We ran r²SCAN on LuBi(BO3)2 (space group R-3) (remark: without LO-TO splitting) and found that its highest zone-center phonon is 1244 cm-1. When n = 2 Ruddlesden–Popper Sr3Ti2O7 is calculated with r²SCAN (remark: without LO-TO splitting), the highest zone-center phonon is 689 cm-1.